## TiAuZnAl intermetallic in Pmmm, fixed TiAuZnGa cell
GGA-PBEsol results
remark: without LO-TO splitting
highest phonon wavenumber at q = 0 (without LO–TO splitting): 343 cm-1

## CsHSe in P21/m
GGA-PBEsol results
remark: without LO-TO splitting
highest phonon wavenumber at q = 0 (without LO–TO splitting): 2290 cm-1

## Sc2YLi3S3Te3 in P31m, biaxially strained by +1.6% in the (10-10) plane, cell otherwise fixed
HSE results
remark: without LO-TO splitting
highest phonon wavenumber at q = 0 (without LO–TO splitting): 351 cm-1

## Cd2Be2SeTe3 in Fmm2
PET-OMAD-S (machine-learned potential) results
remark: without LO-TO splitting
highest phonon wavenumber at q = 0 (without LO–TO splitting): 463 cm-1

## CdHg3Se2Te2 in R3m
r²SCAN results
remark: without LO-TO splitting
highest phonon wavenumber at q = 0 (without LO–TO splitting): 165 cm-1

## AlGa2PSb2 in P3m1, biaxially strained by +2% in the (10-10) plane, cell otherwise fixed
PET-OMat-S (machine-learned potential) results
remark: without LO-TO splitting
highest phonon wavenumber at q = 0 (without LO–TO splitting): 316 cm-1

## Sc2GeS in I-42d
r²SCAN results
remark: without LO-TO splitting
highest phonon wavenumber at q = 0 (without LO–TO splitting): 302 cm-1

## Sn3ScC3N in Pm
r²SCAN results
remark: without LO-TO splitting
highest phonon wavenumber at q = 0 (without LO–TO splitting): 652 cm-1